Computed values

When the reaction HfCp(NH)Cl2* → Hf(HCl)CpNCl* on Hf/N-terminated HfN(100) is calculated with r2SCAN+rVV10//rev-vdW-DF2 (remark: this method puts whole depositions too far uphill), the ΔE_rxn (species adsorbed separately) is 2.80 eV.
When the decomposition of chemisorbed or physisorbed RuO3 to surface-bound RuO2 and O on Al/Ru-terminated RuAl(110) is calculated with rev-vdW-DF2 (remark: this method puts whole depositions too far uphill), the ΔE_rxn (species adsorbed separately) is -0.71 eV.
We ran rev-vdW-DF2 on the reaction cyclo[C(CH3)(Si)CHCHCHCH]* → (MeCp)* + Si* on Sc/Si-terminated ScSi(010) (axes c < a < b) (remark: not checked against measurements) and found that its ΔE_rxn (species adsorbed separately) is -1.65 eV.
We ran RPBE//rev-vdW-DF2 on the reaction SiH3Cl* → SiH3* + Cl* on Ni-terminated δ-Ni2Si(100) (axes b < a < c) precovered with 5.7 Cl per nm² (lateral cell area: 1.05 nm²) (remark: not checked against measurements; the layer rearranges into a higher form than its reference, and a lower one may exist) and found that its ΔE_rxn (species adsorbed separately) is 0.15 eV.
When the reaction O-H* + AlMe2Cl → O-AlMeCl* + CH4 (first ligand exchange) on amorphous HfO2 with 6.7 OH per nm² (1.19 nm² cell) is calculated with HSE06-D3(BJ)//r2SCAN+rVV10 (remark: not checked against measurements; one patch of a glass that a learned potential made; other bonds change too), the reaction energy from separated reactants to separated products is -3.34 eV, the E(adsorbed products before desorption) − E(separated reactants) is -3.61 eV and the ΔE_des (gaseous product) is 0.27 eV.
When *HCOOH → *HCOO + *H on C2H5*-precovered Ru(10-15), 5.9 C2H5* nm⁻² (lateral cell area: 1.35 nm²) is calculated with r2SCAN+rVV10//rev-vdW-DF2 (remark: not checked against measurements; the layer rearranges into a higher form than its reference, and a lower one may exist; the layer rearranges into a lower form than its reference; the layer has a lower arrangement that the search missed; the search may have missed a lower arrangement of the layer), the ΔE_rxn (species adsorbed separately) is -1.38 eV.
We ran RPBE//r2SCAN+rVV10 on the reaction Me* → CH2* + H* (ligand's decomposition on a metal; following CH4 → Me* + H) on pristine Pt(111) surface (lateral cell area of 1.07 nm²) (remark: not checked against measurements; its electronic state is in doubt) and found that its net energy change on reaction, ΔE is 0.34 eV.
When the decomposition of surface-bound CF2O to surface-bound CFO and fluorine adatom on Rh(100) is calculated with optB88-vdW//rev-vdW-DF2 (remark: not checked against measurements), the ΔE_rxn (species adsorbed separately) is -0.92 eV.
When AlH(CH3)Cl* → AlH(CH3)* + Cl* on the Al-terminated NiAl(100) surface is calculated with r2SCAN+rVV10//rev-vdW-DF2 (remark: this method puts whole depositions too far uphill), the ΔE_rxn (species adsorbed separately) is -0.30 eV.
When the reaction MoO2Br2* + Si* → MoO2Br* + SiBr* on Mo/Si-terminated tetragonal MoSi2(110) is calculated with RPBE//rev-vdW-DF2 (remark: this method puts whole depositions too far uphill), the ΔE_rxn (species adsorbed separately) is 0.37 eV.
When the reaction OH* + tBuOH → OtBu* + H2O (surface group's replacement) on OH-covered wurtzite ZnO(0001) with 5.6 bridging OH groups per nm² (lateral cell area of 1.08 nm²) is calculated with r2SCAN+rVV10 (remark: not checked against measurements; the polar slab has an unscreened field; the product isn't quite the equation's), the reaction energy from separated reactants to separated products is 0.03 eV, the energy of reaction from isolated reactants to adsorbed products, before any product desorbs is -1.35 eV and the energy required to desorb the gaseous product is 1.38 eV.
We ran r2SCAN+rVV10//rev-vdW-DF2 on Al(C2H5)Cl2* → Al(C2H5)Cl* + Cl* on the Al-terminated Ni2Al3(10-11) surface (remark: this method puts whole depositions too far uphill) and found that its ΔE_rxn (species adsorbed separately) is 0.12 eV.
When the reaction Si-O + CH3OH → Si-OCH3 + H-O of one molecule with one Si-O bond in phosphosilicate glass with one P to eight Si (modelled as Si32P4O74) (at one 1.63 Å bond picked for a low transition state, with the attacked Si bonded to 4 O, and the leaving O to 1 P and 1 Si at an angle of 155° to the bond) is calculated with r2SCAN on r2SCAN+rVV10 geometries (remark: the same calculation in r2SCAN+rVV10 missed its lab check on reaction energies; the glass is a bond-switching model), the product-state energy with the free molecule plus empty glass as the zero of energy (negative = more stable) is -0.03 eV.
We ran HSE06-D3(BJ)//r2SCAN+rVV10 on the etch step Br(g) → Br (on the site's own Si), with the surface's Si-Si parted (the first reaction of Br• near the Si-Si chain bond of (*Si)(*SiF)SiF2; once the site has reacted with 1 F2) on Si(110) with one F on each top Si atom (A = 1.25 nm² per surface cell) (remark: not checked against measurements; without the halogen atom's spin-orbit coupling) and found that its ΔE from the separated reactants to the product is -1.66 eV.
We ran rev-vdW-DF2 on the reaction Cu(dmap)2* → Cu(CH3N(CH3)CH2CH(CH2)O)(dmap)* + H* on Al-terminated θ-CuAl2(001) (dmap: 1-dimethylamino-2-propoxide) (remark: this method puts whole depositions too far uphill; a bond is so stretched that an adsorbate may be little more than its pieces) and found that its ΔE_rxn (species adsorbed separately) is 0.62 eV.
When the reaction La-O + CH3OH → La-OCH3 + H-O of one molecule with one La-O bond in amorphous La2O3 (mean over 2 typical bonds) is calculated with r2SCAN on r2SCAN+rVV10 geometries (remark: the same calculation in r2SCAN+rVV10 missed its lab check on reaction energies; a learned potential made the glass; the search is unsure in glasses with a metal; many such bonds gave no path; at some sites the attacked bond doesn't fully break; at some sites the search may have missed a lower form), the product-state energy with the free molecule plus empty glass as the zero of energy (negative = more stable) is 0.91 eV.
We ran optB88-vdW//rev-vdW-DF2 on the reaction Ti(CH3)Cl2* → Ti(CH3)Cl* + Cl* on Si/Ti-terminated C54-TiSi2(131) (axes a < b < c) (remark: this method puts whole depositions too far uphill) and found that its ΔE_rxn (species adsorbed separately) is -0.13 eV.
When the ligand transfer O* + SOCl2 → O-SOCl* + Cl*, which hands Cl to a top Sc atom (originally bonded to 5 O) on clean (111) surface of bixbyite Sc2O3 (A = 1.67 nm² per surface cell) is calculated with ωB97M-V//r2SCAN+rVV10 (remark: not checked against measurements; the ligand ends on another atom), the ΔE from the separated reactants to the product is -3.38 eV and the reaction energy from the separated reactants to the product, at the best site found is -3.56 eV.
When the etch step *MoOCl + *Cl → MoOCl2(g) (the Mo is an adatom, and takes Cl from the terrace) on Mo(110) whose terrace holds 0.9 Cl atoms per nm² (A = 1.12 nm² per surface cell) is calculated with RPBE//r2SCAN+rVV10 (remark: not checked against measurements; the open-shell product is less sure), the energy change of reaction through to fully separated products is 3.76 eV and the energy to desorb the gaseous product from its lowest-energy adsorbed form found is 3.26 eV.
We ran RPBE//r2SCAN+rVV10 on the etch step (*O)3SiF + HF(g) → (*O)2SiF2 + *OH (HF breaking the Si-O back bond, with a neighbouring group of the surface as the proton's relay) on amorphous SiO2 with 1.4 free OH per nm² (at the Si that starts bonded to F at 1.58, O at 1.63, O at 1.63 and O at 1.65 Å, whose 1.63 Å bond breaks, 1.45 nm² cell) (remark: not checked against measurements; one patch of a glass that a learned potential made; one site of one small amorphous model; other bonds change too; the surface is metastable, as it has a lower form) and found that its reaction energy ΔE_r (product relative to isolated reactants) is -0.70 eV.
When the reaction SiH2Cl* → SiH2* + Cl* (decomposition of an adsorbed fragment; the group's Cl moves to a surface Ge atom that is three or more bonds from its site, and its Si atom bonds to a surface Ge atom that is two bonds from its site) at the two atoms of one dimer (Ge-SiH2Cl and Ge-Cl) on otherwise clean Ge(001)-2×1 at ε∥ = −3.0% (lateral cell area of 2.41 nm²) is calculated with rev-vdW-DF2//r2SCAN+rVV10 (remark: not checked against measurements; a state with two lone dangling bonds may have a lower, spin-polarized form; other bonds change too; the reference surface relaxed to a lower form), the net energy change on reaction, ΔE is 0.76 eV.
When the reaction Zn-O + H2S → Zn-SH + H-O of one molecule with one Zn-O bond in InGaZnO4 in the amorphous state (at one 2.06 Å bond picked as typical, with the attacked Zn bonded to 5 O, and the leaving O to 1 Ga, 1 Zn and 2 In at angles of 95°, 104° and 125° to the bond) is calculated with r2SCAN+rVV10 (remark: this method missed its lab check on reaction energies; a learned potential made the glass; other bonds change too; the search is unsure in glasses with a metal; the molecule falls apart with no barrier; includes a lasting rearrangement of the glass), the product-state energy with the free molecule plus empty glass as the zero of energy (negative = more stable) is 1.59 eV.
When the reaction ZrCpCl3* → ZrCl3* + (Cp)* on Al-terminated D023-ZrAl3(110) is calculated with optB88-vdW//rev-vdW-DF2 (remark: this method puts whole depositions too far uphill), the ΔE_rxn (species adsorbed separately) is 0.50 eV.
When the dissociation of adsorbed Si3H8 into adsorbed SiH3SiH2 and SiH3 on the Ru/Si-terminated (110) surface of CsCl-structured RuSi bearing 14.4 Si atoms per nm² (lateral cell area: 0.97 nm²) is calculated with rev-vdW-DF2 (remark: not checked against measurements; the surface itself rearranges), the ΔE_rxn (species adsorbed separately) is -0.54 eV.
When the reaction Si-O + H2S → Si-SH + H-O of one molecule with one Si-O bond in borophosphosilicate glass with three B and two P to 14 Si (modelled as Si28B6P4O75) (lowest found in a search over such bonds) is calculated with r2SCAN on r2SCAN+rVV10 geometries (remark: the same calculation in r2SCAN+rVV10 missed its lab check on reaction energies; the glass is a bond-switching model), the product-state energy with the free molecule plus empty glass as the zero of energy (negative = more stable) is 0.40 eV.
When cleavage of CH4* into CH3* and H* on Al3Sc(111) with Al/Sc termination and 8.6 preadsorbed CH3 per nm² (lateral cell area: 1.16 nm²) is calculated with RPBE//rev-vdW-DF2 (remark: not checked against measurements), the ΔE_rxn (species adsorbed separately) is 1.38 eV.
When the reaction MoO* → Mo* + O* on Si-terminated Mo3Si(110) precovered with 14.8 Si per nm² (1.35 nm² cell) is calculated with r2SCAN+rVV10//rev-vdW-DF2 (remark: this method puts whole depositions too far uphill; the surface itself rearranges; an adsorbed state may be short-lived; the layer has a lower arrangement that the search missed), the ΔE_rxn (species adsorbed separately) is -0.80 eV.
When the reaction OH* + H2O2 → OOH* + H2O (surface group's replacement) on hydroxylated α-Al2O3(0001), with 15.3 bridging OH per nm² (1.37 nm² cell) is calculated with rev-vdW-DF2//r2SCAN+rVV10 (remark: not checked against measurements; the product isn't quite the equation's), the reaction energy from separated reactants to separated products is 2.07 eV, the E(adsorbed products before desorption) − E(separated reactants) is 1.08 eV and the ΔE_des (gaseous product) is 0.99 eV.
We ran RPBE//rev-vdW-DF2 on the reaction Si(CH3)3(N(C(CH3)(NCH(CH3)2))(CH(CH3)2))* → Si(CH3)2(N(C(CH3)(NCH(CH3)2))(CH(CH3)2))* + CH3* on Co(0001) (remark: not checked against measurements) and found that its ΔE_rxn (species adsorbed separately) is 0.44 eV.
We ran RPBE//r2SCAN+rVV10 on the reaction H* + H* → H2(g) (recombinative desorption) at two bonded surface atoms (Ga-H and Sb-H) on otherwise clean GaSb(110) (1.58 nm² cell) (remark: not checked against measurements) and found that its net reaction energy to the desorbed, separated products is -0.33 eV, its energy change of reaction up to the adsorbed products is -0.27 eV and its energy required to desorb the gaseous product is -0.06 eV.
We ran r2SCAN+rVV10//rev-vdW-DF2 on the Mo(NH3)Cl5(ad) → Mo(HCl)(NH2)Cl4(ad) step on the Mo/N termination of β-Mo2N(001) (remark: this method puts whole depositions too far uphill; may include the slab's own magnetism) and found that its ΔE_rxn (species adsorbed separately) is 1.26 eV.
When the etch step F(g) → F (on its neighbour Si), with none of the surface's bonds parted (the first reaction of F• near the Ge-Si back bond of (*Ge)(*Si)GeF2; once the site has reacted with 1 F2) on Si0.5Ge0.5(100)-(2×1), with one F on each dimer atom (near the site: one Si atom starts bonded to Si at 2.34, Si at 2.36, Si at 2.38, Ge at 2.40 Å, 1.22 nm² cell) is calculated with rev-vdW-DF2//r2SCAN+rVV10 (remark: not checked against measurements; its electronic state is in doubt; one random arrangement of the alloy), the ΔE from the separated reactants to the product is -3.48 eV.